- rutile GeO₂ [#136], Ptᵢ: r2SCAN with HSE06 band edges (remark: a lower state may be missing; spin-orbit coupling matters here, and is left out; less sure for a partly filled d or f shell; a charge may not be stable; the host's gap may be too narrow) trap level E_t − E_v (+2/+1) 2.92 eV, trap depth E_c − E_t (+2/+1) 0.83 eV, trap level E_t − E_v (+1/0) 2.93 eV, trap depth E_c − E_t (+1/0) 0.83 eV